compound & system & functional & remark & activation enthalpy at 298 K relative to the separated reactants on the singlet surface [kJ/mol] \\
\hline
gas-phase protolysis Ir(CH2CHCHCH2)Cp + N2H4 → Ir(CH2CHCHCH2)(NH2NH) + CpH & - & r2SCAN-D4//ωB97X-D3(BJ) & the same calculation in ωB97M-V missed its lab check on activation energies; the saddle lies below the separated products & 102.3 \\
protonolysis reaction SiCl3OH(g) + H2O(g) → SiCl2(OH)2(g) + HCl(g) & - & ωB97M-V//ωB97X-D3(BJ) & this method missed its lab check on activation energies; part of the path wasn't followed, so the barrier may be higher & 63.0 \\
protonolysis reaction SiHCl3(g) + PH3(g) → PH2SiCl3(g) + H2(g) & - & PBE0-D3(BJ)//ωB97X-D3(BJ) & the same calculation in ωB97M-V missed its lab check on activation energies & 204.4 \\
gas-phase oxidative addition of CH3CH2I to the acetylacetonate complex Rh(C2H4)2(acac), yielding the iodine-bearing product Rh(C2H4)2(C2H5)(acac)I & acac: acetylacetonate & r2SCAN-D4//ωB97X-D3(BJ) & the same calculation in ωB97M-V missed its lab check on activation energies; backside and radical paths weren't searched & 112.5 \\